| Formula | Space group | System | Theory | Remark | Result |
|---|---|---|---|---|---|
| orthorhombic Ta2OsIr2NiZn2 | C222 | at 5 GPa | DFT-r2SCAN | - | density of states N(E) averaged over approximately EF ± 0.4 eV 0.394 states/eV per atom |
| hexagonal cobalt aluminum germanide (CoAl6Ge2) | P-62c | - | LAK | - | density of states N(E) averaged over approximately EF ± 0.4 eV 0.412 states/eV per atom |
| monoclinic hafnium chromium nitride (Hf5CrN6) | C2/m | - | DFT (LDA) | not the ground state | density of states N(E) averaged over approximately EF ± 0.4 eV 0.427 states/eV per atom; spin polarization near EF 18.06 %; largest local spin magnetic moment μ_spin 2.119 μB |
| tetragonal MgZrCoIn intermetallic | P4_222 | - | optB86b-vdW | - | density of states N(E) averaged over approximately EF ± 0.4 eV 0.599 states/eV per atom |
| Hf6Co4Cu5Au | Amm2 | at 8 GPa | DFT (LDA) | - | density of states N(E) averaged over approximately EF ± 0.4 eV 0.697 states/eV per atom |
| orthorhombic tungsten vanadium tin sulfide (W2VSnS8) | Imm2 | -2.25% biaxial strain in the (010) plane, other dimensions held | r2SCAN+rVV10 | - | density of states N(E) averaged over approximately EF ± 0.4 eV 0.203 states/eV per atom; spin polarization near EF 32.56 %; largest local spin magnetic moment μ_spin 1.251 μB |
| orthorhombic TaRh2 intermetallic | Pnma | - | OFR2 | - | density of states N(E) averaged over approximately EF ± 0.4 eV 0.608 states/eV per atom |
| orthorhombic VCo4Ga3 intermetallic | Cmcm | - | DFT-r2SCAN | - | density of states N(E) averaged over approximately EF ± 0.4 eV 0.485 states/eV per atom; spin polarization near EF 42.83 %; largest local spin magnetic moment μ_spin 0.771 μB; energy relative to the I4/mmm ordering 23.77 meV atom⁻¹ |
| trigonal palladium scandium telluride (Pd2ScTe3) | P-3m1 | - | DFT-r2SCAN | - | density of states N(E) averaged over approximately EF ± 0.4 eV 0.507 states/eV per atom |
| orthorhombic niobium boride (Nb5B6) | Cmmm | -2.4% biaxial strain in the (100) plane | DFT-r2SCAN | - | density of states N(E) averaged over approximately EF ± 0.4 eV 0.247 states/eV per atom; strain energy Es 25.05 meV atom⁻¹; avg. in-plane stress (+ = tension) -16.35 GPa |
| triclinic TaV3Cu2 intermetallic | P-1 | - | DFT (LDA) | - | density of states N(E) averaged over approximately EF ± 0.4 eV 0.913 states/eV per atom |
| orthorhombic Sc8Ru6CoRh intermetallic | Cmmm | +4.5% uniaxial strain along [010] | MS1 | - | density of states N(E) averaged over approximately EF ± 0.4 eV 0.672 states/eV per atom |
| Zr8Co3Cu | C222 | - | DFT-r2SCAN | - | density of states N(E) averaged over approximately EF ± 0.4 eV 1.139 states/eV per atom |
| trigonal cesium lithium mercury fluoride (CsLiHgF6) | P312 | - | vdW-DF3-opt2 | - | density of states N(E) averaged over approximately EF ± 0.4 eV 0.603 states/eV per atom |
| trigonal In2Al4N5P | P3m1 | - | DFT-r2SCAN | - | density of states N(E) averaged over approximately EF ± 0.4 eV 0.043 states/eV per atom |
| tetragonal scandium antimonide (ScSb2) | P4/nmm | - | DFT-HSE06 | - | density of states N(E) averaged over approximately EF ± 0.4 eV 0.466 states/eV per atom |
| trigonal WSi7C8 | P3m1 | - | GFN1-xTB (tight binding) | - | density of states N(E) averaged over approximately EF ± 0.4 eV 0.149 states/eV per atom |
| Cr2Ti3O8 | C2/m | on the lattice of Cu2Ti3O8 | DFT-PBEsol | - | density of states N(E) averaged over approximately EF ± 0.4 eV 0.325 states/eV per atom; spin polarization near EF 37.26 %; largest local spin magnetic moment μ_spin 3.134 μB |
| monoclinic ZrTi6C2N5 | Cm | -3% uniaxial strain along [010], other dimensions held | DFT-r2SCAN | - | density of states N(E) averaged over approximately EF ± 0.4 eV 0.319 states/eV per atom; strain energy Es 18.94 meV atom⁻¹; uniaxial stress (tension positive) -21.06 GPa |
| triclinic C12H12Cl4AuN2 | P-1 | - | N12 | doubtful: a missing or small moment may come from starting with too little spin, or none | density of states N(E) averaged over approximately EF ± 0.4 eV 0.119 states/eV per atom |
| monoclinic hafnium molybdenum zirconium nitride (HfMoZr4N6) | Pm | -1.2% uniaxial strain along [001] | r2SCAN+rVV10 | - | density of states N(E) averaged over approximately EF ± 0.4 eV 0.316 states/eV per atom; strain energy Es 1.749 meV atom⁻¹; uniaxial stress (tension positive) -3.958 GPa |
| tetragonal Co8Sn intermetallic | I4/mmm | no spin | DFT-PBEsol | - | density of states N(E) averaged over approximately EF ± 0.4 eV 2.244 states/eV per atom; E − E(FM start) 156.7 meV per Co atom |
| orthorhombic Nb3MoAl4 intermetallic | Fmm2 | - | DFT-HSE06 | - | density of states N(E) averaged over approximately EF ± 0.4 eV 0.521 states/eV per atom |
| cubic uranium germanide (UGe3) | Pm-3m | - | DFT-r2SCAN | - | density of states N(E) averaged over approximately EF ± 0.4 eV 0.905 states/eV per atom; largest normal-mode wavenumber at the simulation cell's Brillouin-zone center 195.2 cm-1 |